Computed values

gaseous MnCl(CO), name: carbonylchloromanganese by ωB97M-V//ωB97X-D3(BJ) (remark: spin-contaminated; the ion may have a lower form) => Mn 3d character of the excess-electron orbital in the relaxed anion 38 %, C 2p character of the excess-electron orbital in the relaxed anion 34 %, O 2p character of the excess-electron orbital in the relaxed anion 21 %, fraction of the relaxed anion's excess-electron orbital outside the occupied free-atom shells 6 %, root-mean-square radius of the excess electron's orbital at the optimized anion geometry 1.6 Å